DFT results

We ran r2SCAN+rVV10 on a configurationally random alloy of (Ca₀.₇₅Sr₀.₂₅)₂N [R3̄m, #166] and found that its average Ca–N bond length is 2.42 Å and its average Sr–N bond length is 2.57 Å.
We ran r2SCAN on a configurationally random alloy of (In₀.₃₇₅Lu₀.₆₂₅)₂O₃ [Ia3̄, #206] and found that its average In–O bond length is 2.20 Å and its average Lu–O bond length is 2.23 Å.
When a configurationally random alloy of CdMgSe (62.9% Cd) [F4̄3m, #216] is calculated with r2SCAN+rVV10, the average Cd–Se bond length is 2.64 Å and the average Mg–Se bond length is 2.57 Å.
When a configurationally random alloy of Ni₂.₂₅Ag₀.₇₅Pt [Pm3̄m, #221] is calculated with r2SCAN, the average NN distance d(Ni–Ni) is 2.62 Å, the average Ni–Ag bond length is 2.69 Å, the average Ni–Pt bond length is 2.63 Å, the average NN distance d(Ag–Ag) is 2.74 Å and the average Ag–Pt bond length is 2.72 Å.
When a random alloy of Sc0.75Cr0.25N [Fm-3m] is calculated with r2SCAN, the average Sc–N bond length is 2.22 Å and the average Cr–N bond length is 2.17 Å.
When a configurationally random alloy of GaPAs (36.4% As) [F4̄3m, #216] is calculated with r2SCAN, the average Ga–P bond length is 2.37 Å and the average Ga–As bond length is 2.44 Å.
We ran r2SCAN on a configurationally random alloy of Cu₀.₃₃₃Ag₂.₆₆₇AsS₄ [Pmn2₁, #31] and found that its average Cu–S bond length is 2.31 Å and its average Ag–S bond length is 2.55 Å.
When a configurationally random alloy of Bi₄Sb₄Te₉ [R3̄m, #166] is calculated with r2SCAN+rVV10, the average NN distance d(Bi–Bi) is 3.05 Å, the average Bi–Sb bond length is 2.98 Å, the average Bi–Te bond length is 3.15 Å, the average NN distance d(Sb–Sb) is 2.90 Å and the average Sb–Te bond length is 3.10 Å.